formula	symmetry	system	functional	remark	net magnetic moment of the simulation cell (spin only) [Bohr magnetons]	largest single-site spin moment (m_max) [Bohr magnetons]
phenacite-type germanium nitride	-	substitutional carbon impurity at the nitrogen site (C_N) (site 2 of 2), substituted fraction x = 1/16	DFT-LDA	doubtful: the moment doesn't fit the electron count, so bands are partly filled on this k-mesh	0.502	0.283
In5Al2P7 (indium aluminum phosphide)	Cm, No. 8	substitutional silicon impurity at the aluminum site (Si_Al) (site 1 of 2), substituted fraction x = 1/6	DFT (PBEsol)	doubtful	0.375	0.050